crystal	space group	system	method	remark	result
exchange reaction Co(CH2CHCH2)(CO)3(g) + SiH2I2(g) → CoI(CO)3(g) + SiH2ICH2CHCH2(g)	-	-	r2SCAN-D4//ωB97X-D3(BJ)	not checked against measurements; part of the path wasn't followed, so the barrier may be higher	activation enthalpy at 298 K relative to the separated reactants on the singlet surface 135.5 kJ/mol
α-Al2O3	R-3c	Hf on Al's site next to a vacancy of Al, charge -1, spin 1/2, about C1 symmetry, nucleus: O with 3 Al at 1.87 to 1.99 Å, with the most spin	HSE06 hybrid DFT	-	PAW-sphere p spin population of the atom 0.656 electrons
hydroxylated wurtzite ZnO(10-10), with 3.0 terminal OH, 3.0 bridging OH and 3.0 H2O per nm²	-	surface O atom (bonded to H and 3 Zn; donating an H bond to O; 1.6 Å below the adsorbate-free surface's top heavy atom) beside reacted MoF6 (turned into F6MoO (with O from the slab, on Zn)), coverage 0.75 per nm²	HSE06 ΔSCF on r2SCAN+rVV10 geometries	its lab check passed, but had no case like this; other products may be lower	O 1s binding energy (referenced to the vacuum level of the adsorbate-free surface, calibrated to one measured line) 537.19 eV; O 1s binding energy shift relative to the substrate peak 2.24 eV
amorphous In-Ga-Zn oxide (In:Ga:Zn = 2:1:2)	-	O atom (of a hydroxyl; neighbours Zn at 2.13 Å (which has 5 O), In at 2.21 Å (6 O), Zn at 2.21 Å (5 O); H at 0.965 Å; 0.96 Å from the defect) at interstitial H (charge -1; as a hydroxyl; nearest metals In at 2.7 Å, Zn at 2.7 Å, Zn at 2.7 Å, Ga at 2.9 Å and Zn at 3.0 Å)	HSE06 ΔSCF on r2SCAN geometries	a learned potential made the glass; metals trap two of the electrons, and in HSE06 such forms are almost never as stable as charge +1; includes a lasting rearrangement of the glass; without the cell's charged background, about 0.2 eV higher per unit of positive charge	core-electron binding energy shift ΔCEBE of O 1s from the O mean in the defect-free film 1.06 eV
boron nitride	F-43m	nearest-neighbor V_N–Mg_B pair, charge -1, spin 1/2, about Cs symmetry, nucleus: B with 4 N at 1.54 to 1.57 Å, 2.45 Å from the atom with the most spin, mean of 2 alike	r2SCAN on HSE06 geometries	-	¹¹B nuclear quadrupole coupling eQV_zz/h -0.21 MHz; Voronoi spin population of the atom 0.020 electrons
4H-silicon carbide	-	nearest-neighbor F_i–F_C pair, at the k site of C, total magnetic moment 1 μ_B for q = +1 and 0 μ_B for q = 0	HSE06 hybrid DFT	-	configuration-coordinate difference ΔQ between the q = +1 and q = 0 equilibrium geometries 0.44 amu^½ Å; max. atomic displacement, +1/0 0.03 angstrom
stibnite antimony sulfide	Pnma	point defect B_Sb, Wyckoff position 4c, coordinated by 6 S at an average distance of 2.84 Å, most favourable growth conditions, Δμ_B = -0.54 eV and Δμ_Sb = -0.14 eV relative to the elemental phases	r2SCAN+rVV10 with HSE06 band edges	a lower state may be missing; not checked against measurements	E_f(q = -1, EF = E_VBM) 2.60 eV; E_f(q = -2, EF = E_VBM) 3.73 eV
fluorine-terminated m-HfO2(001) with a bridging F density of 7.6 nm⁻²	-	O atom (bonded to 2 H, and to Hf of the surface; donating an H bond to O) of intact adsorbed H2O, coverage 0.95 × 10¹⁴ cm⁻²	HSE06 ΔSCF on r2SCAN+rVV10 geometries	not checked against measurements; one of several forms of this termination; the surface is metastable, as it has a lower form	XPS chemical shift of O 1s vs. O bonded to 2 H in H2O(g) 0.19 eV
fluorine-terminated bixbyite-type In2O3(111) with a F surface density of 3.4 nm⁻²	-	reaction In* + 3 F* + 2 H2O(g) → In vacancy + InF(OH)2(g) + 2 HF(g) at a top In atom (originally bonded to 3 O and 3 F), surface unit cell of 1.78 nm²	rev-vdW-DF2//r2SCAN+rVV10	r2SCAN+rVV10 missed its lab check on which materials etch	total reaction energy per atom removed 5.98 eV
amorphous indium zinc oxide with an atomic In:Zn ratio of 5:1	-	In atom (bonded to 5 O; 3.17 Å from the defect) at interstitial H (charge +1; as a hydroxyl; nearest metals In at 2.7 Å, Zn at 2.7 Å, In at 2.8 Å, In at 2.9 Å and In at 3.2 Å)	LAK on r2SCAN geometries	such values missed their lab check, which had only other elements; a learned potential made the glass; includes a lasting rearrangement of the glass	¹¹⁵In nuclear quadrupole coupling constant (C_Q) 275 MHz
2H-aluminum nitride	-	nearest-neighbor Li_Al–Ca_Al pair, charge 0, spin 1/2, about C1 symmetry, nucleus: Al with 4 N at 1.84 to 1.99 Å, 1.99 Å from the atom with the most spin	DD-PBE0 on HSE06 geometries	the isotropic part lacks core polarization	isotropic component of the aluminum-27 hyperfine interaction -4.70 MHz; ²⁷Al dipolar hyperfine coupling b (A∥ = a_iso + 2b) 1.88 MHz
aqueous-phase oxidation by peroxyacetic acid of the Si-Si bond in silicon modeled as a Si(OH)3-SiH(SiH3)2 cluster	-	3 more waters included explicitly, 1 mol dm⁻³ etchant, oxidation proceeds stepwise	r2SCAN-D4/SMD//B3LYP-D4	this method missed its lab check	complexation free energy at 25 °C (reactant complex minus separated reactants) 7.6 kJ/mol; Gibbs free energy of the first transition state (Si-O bond formation and H transfer) relative to the separated reactants at 25 °C 58.8 kJ/mol; relative free energy ΔG of the adduct IM1 at 25 °C (separated reactants taken as zero) 41.9 kJ/mol; ΔG of the second intermediate vs. separated reactants (adduct, 25 °C) 35.2 kJ/mol; Gibbs energy of the third transition state relative to the separated reactants (Si-O forming, Si-Si breaking, O-O breaking and H transfer, 25 °C) 27.8 kJ/mol; Gibbs free energy change from the separated reactants to the product complex at 25 °C -505.9 kJ/mol
a-Ga2O3	-	reaction Ga-O + H2 → Ga-H + H-O of one molecule with one Ga-O bond, at a typical 1.92 Å bond making Ga–O–Ga angles of 113° and 115°, target Ga bonded to 5 O, leaving O to 3 Ga	PBE0-D3(BJ) on r2SCAN+rVV10 geometries	a learned potential made the glass	calculated Eg (Γ point, unreacted cell without the molecule) 4.52 eV; calculated HOMO–LUMO gap of the reactant-complex cell at Γ 4.60 eV
alpha-quartz silicon dioxide	P3221	nearest-neighbor Zr_Si–Al_Si pair, μ_tot(q = 0) = 1 μB, μ_tot(q = -1) = 0 μB	HISS	the pair isn't bound at some charges; such barriers missed their lab check, and real ones can be far lower	Marcus hole-capture barrier, q = -1 0.07 eV
wurtzite GaN	P63mc	B on Ga's site next to P on N's site, charge +1, spin 1/2, about Cs symmetry, nucleus: Ga with 3 N at 1.92 to 1.93 Å and 1 P at 2.26 Å, 2.26 Å from the atom with the most spin	HSE06 hybrid DFT	this charge is never the stable one	⁶⁹Ga quadrupole coupling constant 13.2 MHz; quadrupole asymmetry parameter 0.29; Voronoi spin population of the atom 0.009 electrons; integrated s spin density inside the atomic PAW sphere -0.002 electrons; PAW-sphere p spin population of the atom 0.002 electrons; atomic d spin population ρd (PAW sphere) 0.005 electrons
amorphous Na2Si2O5	-	reaction Si-O + HF → Si-F + H-O of one molecule with one Si-O bond, at one 1.57 Å bond picked for a low transition state, with the attacked Si bonded to 4 O, and the leaving O to 1 Si and 3 Na at angles of 94°, 99° and 127° to the bond	r2SCAN on r2SCAN+rVV10 geometries	barely checked against measurements; a learned potential made the glass; other bonds change too; probably about 0.2 eV too low, to judge by coupled cluster on molecules; the search is unsure in glasses with a metal; the attacked bond doesn't fully break; a higher saddle may lie on the way	ΔE‡ (relative to the separated gas molecule and glass) -0.62 eV
gaseous dmap	-	name: 1-dimethylamino-2-propoxyl radical	G0W0@ωB97X-D3(BJ)//ωB97X-D3(BJ)	not checked against measurements	binding energy of occupied level 19 counted down from the HOMO, degenerate levels counted once 16.8 eV; binding energy of occupied level 20 counted down from the HOMO, degenerate levels counted once 18.9 eV; binding energy of occupied level 21 counted down from the HOMO, degenerate levels counted once 20.2 eV; binding energy of occupied level 22 counted down from the HOMO, degenerate levels counted once 23.0 eV; binding energy of occupied level 23 counted down from the HOMO, degenerate levels counted once 24.2 eV; binding energy of occupied level 24 counted down from the HOMO, degenerate levels counted once 28.8 eV
AlCl3 adsorbed on Al/Cu-terminated θ-CuAl2(101)	-	-	rev-vdW-DF2	this method missed its lab check on binding energies	harmonic-oscillator adsorption free energy at 10 Pa, 200 °C -0.35 eV; harmonic-oscillator adsorption free energy at 10 Pa, 300 °C -0.11 eV; harmonic-oscillator adsorption free energy at 10 Pa, 400 °C 0.13 eV
amorphous Ga-Zn oxide (Ga:Zn = 5:1)	-	Ga atom (bonded to 4 O; 3.79 Å from the defect) at interstitial H (charge +1; as a hydroxyl; nearest metals Ga at 2.4 Å, Ga at 2.5 Å, Ga at 2.9 Å, Ga at 3.1 Å and Zn at 3.3 Å)	HSE06 on r2SCAN geometries	such values missed their lab check; a learned potential made the glass	nuclear quadrupole coupling constant C_Q of ⁷¹Ga 32.7 MHz
ditantalum nitride	P-31m	vacancy-assisted Zn migration, substituting for Ta, as a complex with a vacant Ta site	r2SCAN meta-GGA	-	q_Bader(Zn) at the transition state 0.11 e; m_Zn at the TS 0 μB; transition-state relaxation volume -0.2 Å³; closest Zn-N contact in the saddle-point configuration 2.15 angstrom; closest Zn-Ta contact in the saddle-point configuration 2.59 angstrom
second intermediate in the aqueous cleavage of the Si-P bond of SiF3-PH2 (a cluster model of phosphorus-doped silicon) by F⁻	-	3 further explicit waters, etchant at 1 mol/L, associative path; at this point: adduct	B3LYP-D4/C-PCM	-	r(Si–P_leaving) 2.351 angstrom; length of the new Si-O bond 1.981 angstrom; angle between the newly bound group and the leaving group at the reaction center 91 °
substrate-free ZrO2 film 6 cation layers thick, cut parallel to the (001) plane of the monoclinic P21/c crystal	-	2x1 cell, bare film, Ga-doped at 2 Zr sites with 1 O vacancy, cell area 54 Å², dopants in the 2nd cation layer	one-shot HSE06 on r2SCAN+rVV10 orbitals and geometries	not checked against measurements; the doped film is only metastable; the k-mesh can miss a band edge	ionisation potential of the dopant-side surface 8.89 eV; energy from the valence band maximum to the vacuum level at the far face 8.56 eV; dopant-side electron affinity 3.61 eV; depth of the conduction band minimum below the vacuum level of the far face 3.27 eV; calculated band-gap energy (counting any surface states) 5.29 eV
TiB2	P6/mmm	Ge migration by the vacancy mechanism, on Ti's site, paired with a vacancy of Ti	RPBE on r2SCAN geometries	the same calculation in r2SCAN missed its lab check; may not be converged with the cell's size	Ea for diffusion at constant cv 3.94 eV
an antiparallel bilayer of GaSe-type AlSe on HfSe2 in AbC BaaB stacking	-	sites lettered from the bottom, anions in capitals, strained to a common lattice	optB86b-vdW	not checked against measurements	vacuum-aligned VBM (upper-side vacuum) -5.648 eV; conduction band edge with respect to the vacuum level above the slab -5.133 eV
amorphous multicomponent oxide with In, Ga and Zn cations in a mole ratio of 5:1:6	-	H atom (neighbours Zn at 1.58 Å (which has 3 O), In at 2.00 Å (4 O); nearest O at 2.45 and 2.76 Å) at an O vacancy holding one H (charge 0; as H on metal; the missing O was bonded to 2 In and 2 Zn; nearest metals In at 1.7 Å, In at 2.1 Å, Zn at 2.5 Å, Zn at 2.7 Å and Zn at 2.9 Å)	r2SCAN meta-GGA	a learned potential made the glass; it may ionize in a larger cell; this form is never the stable one in HSE06	local s spin magnetization inside the PAW sphere 0.018 electrons
N2H4* → 2 NH2* step on Mo(110) bearing an adlayer of 7.1 CO/nm²	-	1.12 nm² surface supercell	RPBE//rev-vdW-DF2	not checked against measurements	surface reaction energy ΔE, each adsorbate in its own cell -2.25 eV
a-InGaZnO4	-	one Kr atom, at one cell's bottleneck, in a ring of 3 Ga, 2 In, 1 Zn and 6 O atoms, centred 0.95 Å from the nearest atom of the undisturbed glass, closest contact Kr to Zn 2.45 Å	transition-state theory on r2SCAN+rVV10	not checked against measurements; a learned potential made the glass; bonds of the glass change; one of the path's saddles is unconfirmed, so the barrier may be too low; a lower path may be missing; uncertain by an order of magnitude or more; a real film may be far more permeable	log10(P in mol/m/s/Pa) for the given cell, dilute-gas regime, 25 °C -86.4; log10(P in mol/m/s/Pa) for the given cell, dilute-gas regime, 200 °C -59.7; log10(P in mol/m/s/Pa) for the given cell, dilute-gas regime, 400 °C -46.2
an adlayer of atomic B on Ir(100)	-	1.19 nm² cell	r2SCAN+rVV10//rev-vdW-DF2	lies above a mixture of thinner and denser layers in rev-vdW-DF2	ΔEf per adsorbate at 10.1 nm^-2 vs. BH3(g) and H2(g), mean -2.16 eV
gaseous FeCp(NH2)	-	name: amido(cyclopentadienyl)iron	G0W0@ωB97X-D3(BJ)//ωB97X-D3(BJ)	not checked against measurements	binding energy of occupied level 19 counted down from the HOMO, degenerate levels counted once 13.9 eV; binding energy of occupied level 20 counted down from the HOMO, degenerate levels counted once 13.9 eV; binding energy of occupied level 21 counted down from the HOMO, degenerate levels counted once 14.2 eV; binding energy of occupied level 22 counted down from the HOMO, degenerate levels counted once 15.3 eV; binding energy of occupied level 23 counted down from the HOMO, degenerate levels counted once 15.5 eV; binding energy of occupied level 24 counted down from the HOMO, degenerate levels counted once 17.6 eV
gaseous Ta(NtBu)(OH)2	-	name: (tert-butylimido)dihydroxotantalum	binary-encounter-Bethe (BEB) theory on G0W0 levels//ωB97X-D3(BJ)	not checked against measurements	electron-impact total ionization cross section (TICS) at 50 eV 22.4 Å²; electron-impact total ionization cross section (TICS) at 70 eV 23.7 Å²; electron-impact total ionization cross section (TICS) at 100 eV 23.1 Å²; electron-impact total ionization cross section (TICS) at 200 eV 18.5 Å²; electron-impact total ionization cross section (TICS) at 500 eV 11.0 Å²; electron-impact total ionization cross section (TICS) at 1000 eV 6.66 Å²
SiO2-covered 4H-SiC(11-20)	-	Si atom (bonded to 1 O at 1.83 Å and 3 C at 1.85 to 1.86 Å; 1.9 Å from the defect's centre; 2.3 Å into the 4H-SiC from the interface) at a C vacancy (charge +1; spin moment 1 μB; 2.2 Å into the 4H-SiC from the interface) in a stack	PBEsol ΔSCF on HSE06 geometries	atoms' shifts narrowly missed their lab check; one small model of the interface; atoms move off their sites; the frozen core made Si's shifts 12% too large in test molecules	initial-state contribution to the Si 2p core-level shift relative to the mean line position inside defect-free 4H-SiC 1.24 eV; screening term in ΔEB(Si 2p), with the mean line inside the defect-free 4H-SiC taken as zero 0.12 eV
the gas-phase silylation BBr3 + Si2Cl6 → BBr2SiCl3 + SiBrCl3	-	-	ωB97X-D3(BJ)	-	new B–Si bond length in the first product 2.00 angstrom; first-product Mayer bond order for the newly created B–Si bond 0.91; q_Hirshfeld(B) in product 1 0.01 e; Si–Br internuclear separation for the new bond in the second-listed product 2.18 angstrom; Mayer bond order of the new Si-Br bond in the second product 1.25; q(Si) (Hirshfeld, second product) 0.32 e